Calculated properties

Within DFT (PBE), a neutral Si vacancy in 2H-SiC in P63mc (36-atom cell) is found to have an average displacement of first-nearest-neighbor atoms away from the defect site of 0.198 Å and a largest displacement of a host atom of 0.201 Å.
Within DFT (PBE), a neutral vacancy on the Se sublattice (VSe) in B1 lead selenide (32-atom simulation cell) is found to have an average displacement of first-nearest-neighbor atoms away from the defect site of -0.062 Å and a largest displacement of a host atom of 0.062 Å.
A neutral Zn-on-Mg antisite (site 1 of 2) in Mg3ZnF8 in Cmmm (24-atom cell) was studied in DFT (PBEsol), where its average displacement of first-nearest-neighbor atoms away from the defect site equals 0.035 Å and its largest displacement of a host atom equals 0.045 Å.
Within DFT (PBE), a neutral C vacancy (site 3 of 3) in Ti8C5 in R-3m (26-atom cell) is found to have an average displacement of first-nearest-neighbor atoms away from the defect site of 0.065 Å and a largest displacement of a host atom of 0.073 Å.
A neutral Ag vacancy in SrAg2Ge2 in I4/mmm (25-atom cell) was studied in DFT (r2SCAN), where its average displacement of first-nearest-neighbor atoms away from the defect site equals -0.028 Å and its largest displacement of a host atom equals 0.069 Å.
A neutral vacancy on the I sublattice (VI) (site 1 of 2) in I2 S1 Sb2 Se1 in No. 31 (24-atom simulation cell) was studied in PBE+D3(BJ), where its average displacement of first-nearest-neighbor atoms away from the defect site equals -0.177 Å and its largest displacement of a host atom equals 0.241 Å.
Within DFT (PBE), a neutral vacancy on the Si sublattice (VSi) in silica in No. 182 (36-atom simulation cell) is found to have an average displacement of first-nearest-neighbor atoms away from the defect site of -0.004 Å and a largest displacement of a host atom of 0.225 Å.
Within r2SCAN+D3(BJ), a neutral vacancy on the Bi sublattice (VBi) (site 3 of 3) in Bi3 Sb1 Te6 in No. 1 (30-atom simulation cell) is found to have an average displacement of first-nearest-neighbor atoms away from the defect site of 0.001 Å and a largest displacement of a host atom of 0.650 Å.
A neutral vacancy on the Al sublattice (VAl) (site 3 of 4) in kyanite (Al2SiO5) in No. 2 (32-atom simulation cell) was studied in DFT (PBE), where its average displacement of first-nearest-neighbor atoms away from the defect site equals 0.164 Å and its largest displacement of a host atom equals 0.212 Å.
Within r2SCAN+rVV10, a neutral vacancy on the Cr sublattice (VCr) in chromium trioxide in No. 40 (32-atom simulation cell) is found to have an average displacement of first-nearest-neighbor atoms away from the defect site of -0.292 Å and a largest displacement of a host atom of 1.019 Å.
Within DFT (PBEsol), a neutral vacancy on the Ni sublattice (VNi) in K1 Ni2 Se2 in No. 139 (25-atom simulation cell) is found to have an average displacement of first-nearest-neighbor atoms away from the defect site of -0.020 Å and a largest displacement of a host atom of 0.044 Å.
Within DFT (PBEsol), a neutral In-on-Ga antisite in InGaAlSb3 in Imm2 (30-atom cell) is found to have an average displacement of first-nearest-neighbor atoms away from the defect site of 0.135 Å and a largest displacement of a host atom of 0.142 Å.
Within DFT (r2SCAN), a neutral W vacancy in W2C in P-31m (27-atom cell) is found to have an average displacement of first-nearest-neighbor atoms away from the defect site of -0.054 Å and a largest displacement of a host atom of 0.120 Å.
A neutral vacancy on the Ta sublattice (VTa) in C2 Ta1 Ti1 in No. 25 (32-atom simulation cell) was studied in DFT (PBE), where its average displacement of first-nearest-neighbor atoms away from the defect site equals 0.151 Å and its largest displacement of a host atom equals 0.288 Å.
Within DFT (PBEsol), neutral Zr on the Ti site (ZrTi) in Si2 Ti1 Zr1 in No. 31 (32-atom simulation cell) is found to have an average displacement of first-nearest-neighbor atoms away from the defect site of 0.051 Å and a largest displacement of a host atom of 0.067 Å.
Within DFT (PBE), a neutral vacancy on the S sublattice (VS) (next to 1 Al and 3 Cr) in Al1 Cr4 Cu1 S8 in No. 216 (28-atom simulation cell) is found to have an average displacement of first-nearest-neighbor atoms away from the defect site of -0.078 Å and a largest displacement of a host atom of 0.364 Å.
Within DFT (r2SCAN), a neutral vacancy on the Sn sublattice (VSn) in Si3 Sn1 in No. 156 (36-atom simulation cell) is found to have an average displacement of first-nearest-neighbor atoms away from the defect site of -0.478 Å and a largest displacement of a host atom of 0.659 Å.
Neutral As on the P site (AsP) in Al1 As1 In1 P1 in No. 25 (32-atom simulation cell) was studied in DFT (PBE), where its average displacement of first-nearest-neighbor atoms away from the defect site equals 0.068 Å and its largest displacement of a host atom equals 0.076 Å.
Within r2SCAN+D3(BJ), a neutral vacancy on the S sublattice (VS) in Ga1 In1 S1 Se1 in No. 187 (32-atom simulation cell) is found to have an average displacement of first-nearest-neighbor atoms away from the defect site of -0.231 Å and a largest displacement of a host atom of 0.232 Å.
Within DFT-LDA, neutral N on the C site (NC) in C1 N1 Ti2 in No. 166 (+1.5% equibiaxial strain in (0001) ∥ cubic {111}, supercell size: 28 atoms) is found to have an average displacement of first-nearest-neighbor atoms away from the defect site of 0.005 Å and a largest displacement of a host atom of 0.009 Å.
Within DFT (PBEsol), a neutral O vacancy (site 3 of 4) in SnSiO4 in P21 (24-atom cell) is found to have an average displacement of first-nearest-neighbor atoms away from the defect site of 0.006 Å and a largest displacement of a host atom of 0.426 Å.
Neutral Sb on the Se site (SbSe) (next to 3 Ge) in Ge1 Sb2 Se2 Te2 in No. 160 (28-atom simulation cell) was studied in rev-vdW-DF2, where its average displacement of first-nearest-neighbor atoms away from the defect site equals 0.034 Å and its largest displacement of a host atom equals 0.189 Å.
Neutral Si on the C site (SiC) (site 2 of 2) in C2 Ge1 Si1 in No. 160 (28-atom simulation cell) was studied in DFT (PBE), where its average displacement of first-nearest-neighbor atoms away from the defect site equals 0.280 Å and its largest displacement of a host atom equals 0.280 Å.
A neutral vacancy on the Ga sublattice (VGa) (site 2 of 4) in As3 Ga4 P1 in No. 160 (-0.5% equibiaxial strain in (0001) ∥ cubic {111}, supercell size: 32 atoms) was studied in DFT (PBE), where its average displacement of first-nearest-neighbor atoms away from the defect site equals -0.217 Å and its largest displacement of a host atom equals 0.270 Å.
Within DFT (PBEsol), a neutral vacancy on the Si sublattice (VSi) (site 3 of 3) in C1 Ge2 Si5 in No. 25 (32-atom simulation cell) is found to have an average displacement of first-nearest-neighbor atoms away from the defect site of -0.241 Å and a largest displacement of a host atom of 0.498 Å.
Within DFT-LDA, a neutral vacancy on the P sublattice (VP) in Al2 As1 P1 in No. 160 (52-atom simulation cell) is found to have an average displacement of first-nearest-neighbor atoms away from the defect site of -0.216 Å and a largest displacement of a host atom of 0.629 Å.
Within DFT (PBEsol), neutral Mg on the Mn site (MgMn) in Mg3 Mn1 O4 in No. 12 (32-atom simulation cell) is found to have an average displacement of first-nearest-neighbor atoms away from the defect site of -0.047 Å and a largest displacement of a host atom of 0.056 Å.
Within DFT (PBEsol), a neutral vacancy on the Ga sublattice (VGa) (next to 3 P and 1 Sb) in Ga2 P1 Sb1 in No. 156 (36-atom simulation cell) is found to have an average displacement of first-nearest-neighbor atoms away from the defect site of -0.188 Å and a largest displacement of a host atom of 0.520 Å.
A neutral S vacancy (site 1 of 3) in NbMo2S3Se3 in P3m1 (36-atom cell) was studied in PBE+D3(BJ), where its average displacement of first-nearest-neighbor atoms away from the defect site equals 0.038 Å and its largest displacement of a host atom equals 0.043 Å.
A neutral S vacancy (next to 3 Be and 1 Mg) in MgBeZn2S4 in R3m (32-atom cell) was studied in DFT (PBEsol), where its average displacement of first-nearest-neighbor atoms away from the defect site equals -0.001 Å and its largest displacement of a host atom equals 0.576 Å.
A neutral vacancy on the Pb sublattice (VPb) (site 2 of 4) in Pb4 Se2 Sn1 Te3 in No. 8 (30-atom simulation cell) was studied in DFT (r2SCAN), where its average displacement of first-nearest-neighbor atoms away from the defect site equals 0.125 Å and its largest displacement of a host atom equals 0.211 Å.
A neutral vacancy on the Mo sublattice (VMo) (site 2 of 2) in molybdenum mononitride in No. 159 (48-atom simulation cell) was studied in DFT-LDA, where its average displacement of first-nearest-neighbor atoms away from the defect site equals -0.005 Å and its largest displacement of a host atom equals 0.164 Å.